Calculated properties

Formula & Space group & Case & Theory & Remark & Result & measured \\
\hline
Al$_{3}$In$_{4}$P$_{6}$Sb & Cm, monoclinic & +3% [001]/[010] shear strain & HSE & - & lowest zone-centre optic mode frequency (negative when imaginary) 56.70 cm^-1 & - \\
COS & R3m, rhombohedral & under 1.5 GPa pressure & MACE-MPA-0+D3(BJ) (machine-learned potential) & - & lowest zone-centre optic mode frequency (negative when imaginary) 109.2 cm^-1 & - \\
InAl$_{5}$P$_{3}$Bi$_{3}$ & P3m1, trigonal & - & r²SCAN & - & lowest zone-centre optic mode frequency (negative when imaginary) 20.04 cm^-1 & - \\
PtRhFeV & Pmmm, orthorhombic & uniaxial strain ε = -0.5% along [001] & PET-OMat-S (machine-learned potential) & - & lowest zone-centre optic mode frequency (negative when imaginary) 97.10 cm^-1 & - \\
NiCoLa$_{2}$O$_{6}$ & R-3, rhombohedral & +3.6% [11-20]/[1-100] shear strain & MACE-MPA-0 (machine-learned potential) & - & lowest zone-centre optic mode frequency (negative when imaginary) 46.18 cm^-1 & - \\
BaTiP2S8 & P-3 & +4.5% biaxial strain in the (0001) plane & GGA-PBEsol & - & lowest zone-centre optic mode frequency (negative when imaginary) 41.28 cm^-1 & - \\
Ga$_{2}$InNAs$_{2}$ & Imm2, orthorhombic & +3.38% [100]/[001] shear strain & GGA-PBEsol & - & lowest zone-centre optic mode frequency (negative when imaginary) 54.57 cm^-1 & - \\
Be2Hg4TeSe5 & Cm & -3% biaxial strain in the (001) plane & PET-OMAD-S+D3(BJ) (machine-learned potential) & - & lowest zone-centre optic mode frequency (negative when imaginary) 20.76 cm^-1 & - \\
thortveitite (Sc2Si2O7) & C2/m & +1.5% biaxial strain in the (100) plane & r2SCAN+D3(BJ)-ATM & - & lowest zone-centre optic mode frequency (negative when imaginary) 140.2 cm^-1; direction-averaged optical dielectric constant 3.330; isotropically averaged refractive index n(λ → ∞) 1.825 & unstrained Sc2Si2O7 (thortveitite, C2/m): refractive index = 1.756 (single crystal, at 589 nm, least principal value) \\
ordered Cs$_{0.6}$Li$_{0.4}$I & Imm2, orthorhombic & - & PET-OMAD-S (machine-learned potential) & - & lowest zone-centre optic mode frequency (negative when imaginary) 26.91 cm^-1 & - \\
Si$_{2}$Ge$_{3}$C & Imm2, orthorhombic & +0.75% [010]/[100] shear strain & MACE-MPA-0 (machine-learned potential) & - & lowest zone-centre optic mode frequency (negative when imaginary) 100.8 cm^-1 & - \\
SnCdCu$_{2}$S$_{2}$Te$_{2}$ & Fmm2, orthorhombic & - & r²SCAN & - & lowest zone-centre optic mode frequency (negative when imaginary) 47.37 cm^-1 & - \\
antifluorite Li$_{2}$O & - & +4.5% [001] uniaxial strain, lateral dimensions fixed & PBEsol+D3(BJ) & - & lowest zone-centre optic mode frequency (negative when imaginary) 443.9 cm^-1 & - \\
ferroelectric LiNbO3 & R3c & +0.5% biaxial strain in the (11-20) plane & PET-OMat-S (machine-learned potential) & - & lowest zone-centre optic mode frequency (negative when imaginary) 138.7 cm^-1 & - \\
AgNi$_{2}$Ir & R-3m, rhombohedral & - & HSE & - & lowest zone-centre optic mode frequency (negative when imaginary) 61.82 cm^-1 & - \\
AlV$_{2}$ & Cmcm, orthorhombic & under 9 GPa pressure & r²SCAN & - & lowest zone-centre optic mode frequency (negative when imaginary) 172.5 cm^-1 & - \\
TaZrCo$_{4}$Si$_{4}$ & Cmmm, orthorhombic & biaxially strained by -0.8% in the (001) plane & r²SCAN & - & lowest zone-centre optic mode frequency (negative when imaginary) 102.7 cm^-1 & - \\
Gd$_{3}$Te$_{2}$Se & P-3m1, trigonal & - & r²SCAN & not the ground state & lowest zone-centre optic mode frequency (negative when imaginary) 70.82 cm^-1 & - \\
Al$_{2}$CuNiPt$_{2}$ & R3m, rhombohedral & +4.5% [1-100]/[11-20] shear strain & r²SCAN & - & lowest zone-centre optic mode frequency (negative when imaginary) 63.73 cm^-1 & - \\
L12 SnNi$_{3}$ & - & uniaxial strain ε = +0.8% along [001] & r²SCAN & - & lowest zone-centre optic mode frequency (negative when imaginary) 144.1 cm^-1 & - \\
ScPdCuGe2 & I-4m2 & -3.6% biaxial strain in the (001) plane, other dimensions held & GGA-PBEsol & - & lowest zone-centre optic mode frequency (negative when imaginary) 113.4 cm^-1 & - \\
Zn$_{2}$LiNaK$_{2}$S$_{4}$ & C222, orthorhombic & - & PET-OMAD-S (machine-learned potential) & - & lowest zone-centre optic mode frequency (negative when imaginary) 67.35 cm^-1 & - \\
Zn$_{3}$IrTi$_{4}$ & P4/mmm, tetragonal & - & GGA-PBEsol & - & lowest zone-centre optic mode frequency (negative when imaginary) 27.76 cm^-1 & - \\
InAg$_{2}$ & Cmcm, orthorhombic & biaxially strained by -0.75% in the (001) plane & HSE & - & lowest zone-centre optic mode frequency (negative when imaginary) 57.00 cm^-1 & - \\